DFT results

Hf5N4 (1 0 0) surface (I4/m), 7.1 Å film by HSE06 -> WF 2.61 eV
SnInZn2Ba (1 0 0) surface (P4/nmm), 9.3 Å film by rVV10 -> WF 3.71 eV
ZnPt3Ti2 (1 0 0) surface (C2/m), 4.1 Å film by PBEsol -> WF 4.22 eV
La2CuSi2 (C2/m), (010) surface, 6.3 Å film by PBEsol -> WF 3.37 eV
Nb4SiBi2, thin (100)-oriented layer, about 10 Å thick (on the ordered crystal's own axes), with V for the outermost Nb by PBEsol -> WF 4.50 eV
Pb6S2SeTe3 (0 1 0) surface (C2/m), 6.6 Å film by r²SCAN+rVV10 (remark: doubtful) -> WF 4.38 eV
Hg2Rb4O (0 1 0) surface (C2/m), 10.6 Å film by PBEsol -> WF 2.08 eV
Ru5Nb (1 0 0) surface (Cmmm), 7.6 Å film by r²SCAN+rVV10 -> WF 4.64 eV
Ni2AuCu8, (001) film, about 11 Å thick (on the ordered crystal's own axes) by HSE03 -> WF 4.30 eV
RuCrNb2 (1 1 0) surface (P4/mmm), 4.4 Å film by PBEsol -> WF 4.43 eV
K2IrBr6 (Fm-3m), (111) surface, 5.9 Å film by LDA -> WF 6.01 eV
Sn2Ni8Sb (0 0 1) surface (Immm), 10.9 Å film by r2SCAN -> WF 4.55 eV
Sn2Au3Mg8 (0 1 0) surface (Cmmm), 6.8 Å film by PBEsol -> WF 4.42 eV
AlCu4, thin (110)-oriented layer, about 12 Å thick ({210} on the underlying cubic axes) by r2SCAN -> WF 4.28 eV
PdPb2 (I4/mcm), (100) surface, 17.2 Å film by LDA -> WF 4.12 eV
Zr3GeO (1 1 0) surface (Cmcm), 13.4 Å film by HSE06 -> WF 3.61 eV
Ga2CuNi3Zr2 (11-20) surface (P3m1), 4.1 Å film by r²SCAN+rVV10 -> WF 4.38 eV
L12 Ni3Sn (Pm-3m), (111) surface, 8.5 Å film by r2SCAN -> WF 4.72 eV
ZnHf3O (1 1 0) surface (Cmcm), 9.6 Å film by vdW-DF3-opt1 -> WF 3.92 eV
CuPtFe (1 0 0) surface (Imm2), 5.4 Å film by HSE06 -> WF 4.45 eV
Mo2WTa (0 1 0) surface (Imm2), 6.7 Å film by HSE06 -> WF 4.80 eV
Pd2GdSi (1 0 0) surface (Pnma), 3.7 Å film by PBEsol -> WF 2.60 eV
TaZrSi (1 0 0) surface (P4/nmm), 5.7 Å film by vdW-DF3-opt2 -> WF 4.24 eV
PdPtLa2Mg4 (0 1 0) surface (Amm2), 4.3 Å film by HISS (remark: doubtful) -> WF 2.74 eV